Simulation summary

At the DFT-r2SCAN level, a Ca–F defect pair (Ca_Hf–Fᵢ) in monoclinic hafnia (remark: Ca_Hf–F_i can rearrange into a lower defect; F_i can rearrange into a lower defect) shows a binding energy (positive if they attract) (Ca_Hf(-2) + F_i(-1) → Ca_Hf–F_i(-3)) of 0.14 eV. At the r2SCAN with HSE06 band edges level, P on the Ge site (PGe) in Ge₅Si₁₁ (space group Cm, monoclinic) (2a site (0.53, 0, 0.61), most favorable growth conditions for the defect) shows a formation energy with Fermi level in mid gap of 0.44 eV. According to DFT-r2SCAN, a neutral Ti vacancy (VTi) in tetragonal titanium beryllide (Ti-rich) has a unrelaxed formation energy of 4.66 eV and a change of net moment of 0.0 μB. At the DFT-HSE06 level, the TaY₃O₇ (1 1 0) surface (space group Cmcm, orthorhombic) (terminated by a half-occupied layer of O over 2 O and Y, from the bulk band edges) shows an ionization energy of 6.97 eV. At the DFT-r2SCAN level, the AlZn₂AgSe₄ (1 1 0) surface (space group I4̄2m, tetragonal) (terminated by Se over 2 Zn, from the bulk band edges) shows an ionization energy of 6.02 eV. According to DFT-r2SCAN, the Ga₁₀PdLa₂ (1 1 6) surface (space group I4/mmm, tetragonal) (terminated by Ga over 3 Ga) has a tensile surface stress averaged over directions of 2.7 N/m. At the r2SCAN+U level, Ti₂MgO₄ (space group I4₁/a, tetragonal) shows a net magnetic moment of 0.00 μB/atom. According to DFT-r2SCAN, the FeHC₅O₄ (1 1 1̄) surface (space group C2/m, monoclinic) (terminated by O over FeHC) has a moment within spheres of topmost atoms (Fe) of 3.25 μB.